## GdAgOSe (P4/nmm)
GGA-PBEsol results
directionally averaged hole effective mass (harmonic mean): 0.392 mₑ
maximum atom-resolved spin moment: 6.770 μB

## GeClF3 (Cmc21), at 3 GPa
rVV10 results
remark: doubtful
directionally averaged hole effective mass (harmonic mean): 2.375 mₑ

## CO2-III (Cmce), at 2 GPa
r²SCAN results
directionally averaged hole effective mass (harmonic mean): 2.546 mₑ

## VNbLu₂O₈ (No. 119)
r²SCAN results
directionally averaged hole effective mass (harmonic mean): 4.881 mₑ

## GaHgF₅ (No. 71)
DFT-LDA results
directionally averaged hole effective mass (harmonic mean): 1.534 mₑ

## InGa₅P₄Sb₂ (No. 25)
GGA-PBEsol results
remark: doubtful: the gap is so narrow that the bands may be inverted
directionally averaged hole effective mass (harmonic mean): 0.092 mₑ

## Al₃Ga₄N₇ (No. 160)
r²SCAN results
directionally averaged hole effective mass (harmonic mean): 0.763 mₑ

## GeSn2Zn3O6 (P4mm)
DFT-LDA results
remark: doubtful
directionally averaged hole effective mass (harmonic mean): 0.840 mₑ